With MACE-MPA-0 (machine-learned potential), we obtain for CoO in R3m (biaxially strained by -1% in the (0001) plane) (remark: doubtful) an elastic strain energy of 1.996 meV atom⁻¹ and an average in-plane normal stress (+ tensile, − compressive) of -2.654 GPa.
With DFT (PBEsol), we obtain for Mo6PbS8 Chevrel phase (biaxially strained by +3% in the (0001) plane) an elastic strain energy of 12.43 meV atom⁻¹ and an average in-plane normal stress (+ tensile, − compressive) of 3.429 GPa.
Calculations on O6PbSrTi2 in Fm-3m (uniaxial strain ε = -1% along [001]) with r2SCAN meta-GGA yield an elastic strain energy of 1.137 meV atom⁻¹ and a uniaxial stress (tension positive) of -2.842 GPa.
Calculations on Cu2ZnHfSe4 in I-4 (+2% uniaxial strain along [001], other dimensions held) with MACE-MPA-0 (machine-learned potential) yield an elastic strain energy of 2.027 meV atom⁻¹ and a uniaxial stress (tension positive) of 1.348 GPa.
With r2SCAN meta-GGA, we obtain for Ba2SnTiO6 in Amm2 (+0.5% uniaxial strain along [001]) an elastic strain energy of 0.217 meV atom⁻¹ and a uniaxial stress (tension positive) of 1.010 GPa.
With PET-OMat-S (machine-learned potential), we obtain for a sheet of YLuCl6 (+3% biaxial strain in its plane) an elastic strain energy of 7.582 meV atom⁻¹ and a mean normal membrane stress (tension positive) of 0.766 N/m.
With rigid-ion Morse (force field), we obtain for t-O2Zr (-1.5% biaxial strain in (001), no Poisson relaxation) (remark: doubtful) an elastic strain energy of 12.81 meV atom⁻¹ and an average in-plane normal stress (+ tensile, − compressive) of -12.87 GPa.
Calculations on orthorhombic PtSi in Pnma (+2% biaxial strain in the (001) plane) with SevenNet-0 (machine-learned potential) yield an elastic strain energy of 3.509 meV atom⁻¹ and an average in-plane normal stress (+ tensile, − compressive) of 1.538 GPa.
Calculations on C14 Laves phase Fe2Ti (+3.6% uniaxial deformation along [0001], cell otherwise fixed) with EAM (force field) yield an elastic strain energy of 15.34 meV atom⁻¹ and a uniaxial stress (tension positive) of 9.916 GPa.
With DFT-LDA, we obtain for Cd6SeSTe4 in P3 (+2.4% uniaxial strain along [1-100]) an elastic strain energy of 2.171 meV atom⁻¹ and a uniaxial stress (tension positive) of 0.998 GPa.
Calculations on AgF2HLi2 in P-3m1 (biaxially strained by -0.75% in the (0001) plane) with DFT (PBEsol) yield an elastic strain energy of 0.429 meV atom⁻¹ and an average in-plane normal stress (+ tensile, − compressive) of -0.937 GPa.
Calculations on ordered BaZr0.5Ti0.5O3 in P4/mmm (uniaxial strain ε = +1.6% along [001]) with rigid-ion Morse (force field) yield an elastic strain energy of 2.601 meV atom⁻¹ and a uniaxial stress (tension positive) of 3.675 GPa.
With DFT (PBE), we obtain for K2MgHfO4 in C2/m (+2% uniaxial strain along [001]) an elastic strain energy of 2.383 meV atom⁻¹ and a uniaxial stress (tension positive) of 2.672 GPa.
Calculations on ordered NbAs0.25P0.75 in Cm (biaxially strained by +2% in the (001) plane) with DFT-LDA yield an elastic strain energy of 11.87 meV atom⁻¹ and an average in-plane normal stress (+ tensile, − compressive) of 5.992 GPa.
Calculations on MgSb2O6 in P42/mnm (+3% biaxial strain in the (001) plane, other dimensions held) with DFT (PBE) yield an elastic strain energy of 19.95 meV atom⁻¹ and an average in-plane normal stress (+ tensile, − compressive) of 8.794 GPa.
With DFT (PBE), we obtain for HfO8SnZr2 in Amm2 (biaxially strained by +1% in the (010) plane) an elastic strain energy of 1.252 meV atom⁻¹ and an average in-plane normal stress (+ tensile, − compressive) of 1.946 GPa.
Calculations on BaCaTi2O6 in P4/mmm (+3% biaxial strain in the (001) plane) with DFT (PBEsol) yield an elastic strain energy of 22.77 meV atom⁻¹ and an average in-plane normal stress (+ tensile, − compressive) of 9.847 GPa.
With r2SCAN meta-GGA, we obtain for La2O7Ti2 pyrochlore (+2% biaxial strain in (001), no Poisson relaxation) an elastic strain energy of 13.38 meV atom⁻¹ and an average in-plane normal stress (+ tensile, − compressive) of 7.958 GPa.
Calculations on a 2D form of SSeW (-1.5% in-plane biaxial strain) with DFT (PBEsol) yield an elastic strain energy of 7.480 meV atom⁻¹ and a mean normal membrane stress (tension positive) of -2.690 N/m.
Calculations on Mg3PAs in Cmme (+2.4% uniaxial strain along [001]) with PET-OMAD-S+D3(BJ) (machine-learned potential) yield an elastic strain energy of 3.545 meV atom⁻¹ and a uniaxial stress (tension positive) of 2.206 GPa.
Calculations on orthorhombic tridymite (O2Si) in C2221 (uniaxial strain ε = +1.5% along [010]) with Vashishta (force field) yield an elastic strain energy of 0.521 meV atom⁻¹ and a uniaxial stress (tension positive) of 0.799 GPa.
With PET-MAD-S 1.6 (machine-learned potential), we obtain for Ga3PAs2 in P63mc (-0.8% biaxial strain in the (10-10) plane) an elastic strain energy of 1.215 meV atom⁻¹ and an average in-plane normal stress (+ tensile, − compressive) of -1.178 GPa.
With EAM (force field), we obtain for cubic Laves phase W2Zr (biaxially strained by -2.4% in the (001) plane) an elastic strain energy of 25.75 meV atom⁻¹ and an average in-plane normal stress (+ tensile, − compressive) of -9.554 GPa.
With PET-OMat-S (machine-learned potential), we obtain for In3O6Sc in R3 (biaxially strained by +3% in the (0001) plane) an elastic strain energy of 20.75 meV atom⁻¹ and an average in-plane normal stress (+ tensile, − compressive) of 8.425 GPa.